{"compound": "HfSSe", "system": "two-dimensional crystal", "method": "LDA", "remark": "doubtful", "conduction band minimum below the vacuum level [eV]": 5.25}